Calculated properties

Calculations on rhombohedral Sr2NCl (strontium nitride chloride) (space group No. 166) with r2SCAN yield a static relative permittivity of 13.7. With r²SCAN+U and HSE06, we obtain for BaVSi2O7 (space group Cmcm) a static relative permittivity of 7.3. With r²SCAN and r²SCAN+rVV10, we obtain for orthorhombic Cs2Ni3Se4 (space group No. 69) a static relative permittivity of 9.1. With r2SCAN, we obtain for Zn2Ge3O8 (space group P4332) a static relative permittivity of 9.6. Calculations on monoclinic AgZnPO4 (silver zinc phosphate) (space group No. 14) with r2SCAN yield a static relative permittivity of 6.9. Calculations on GeSi2As3 (space group C2/m) with r²SCAN and r²SCAN+rVV10 yield a static relative permittivity of 11.2. Calculations on langasite-type Ba3Zn3(TeO6)(PO4)2 with r2SCAN yield a static relative permittivity of 11.9. With r2SCAN, we obtain for Lu5Y3O12 (space group I212121) a static relative permittivity of 12.8. Calculations on orthorhombic Sr(N3)2 (strontium azide) (space group No. 70) with r2SCAN yield a static relative permittivity of 6.1. When it is measured, the static permittivity is 8.3. Calculations on AgAsSe3F6 (space group C2/m) with r²SCAN and r²SCAN+rVV10 yield a static relative permittivity of 7.2. With r2SCAN, we obtain for SrZnPF (space group P4/nmm) a static relative permittivity of 15.1. Calculations on rhombohedral Zn2P2Se6 (zinc phosphorus triselenide) (space group No. 148) with r²SCAN and r²SCAN+rVV10 yield a static relative permittivity of 15.7. Calculations on orthorhombic BiCd2O2(AsO4) (space group No. 36) with r2SCAN yield a static relative permittivity of 14.9. Calculations on monoclinic Ca2RhSbO6 (space group No. 14) with r2SCAN yield a static relative permittivity of 13.9. Calculations on triclinic V5W3O20 (space group No. 1) with r²SCAN+U and HSE06 yield a static relative permittivity of 15.1. Calculations on triclinic CaNbF6 (space group No. 2) with r²SCAN and HSE06 yield a static relative permittivity of 5.3. Calculations on monoclinic Li6PS5I (space group No. 9) with r2SCAN yield a static relative permittivity of 7.6. Calculations on YbBi2O4Cl (space group P4/mmm) with r²SCAN and HSE06 yield a static relative permittivity of 21.7. Calculations on MgCo2O4 (space group Fd-3m) with r²SCAN+U yield a static relative permittivity of 8.4. Calculations on Li2SrGeS4 (space group I-42m) with r2SCAN yield a static relative permittivity of 9.1. Calculations on cubic rubidium telluride with r²SCAN and r²SCAN+rVV10 yield a static relative permittivity of 5.3. With r²SCAN+U and HSE06, we obtain for Cu2CoB2O6 (space group P21/c) a static relative permittivity of 7.1. With r²SCAN and r²SCAN+rVV10, we obtain for MgZnSe2 (space group P3m1) a static relative permittivity of 8.1. With r2SCAN, we obtain for tetragonal Mg2HgCdS4 (space group No. 121) a static relative permittivity of 9.3.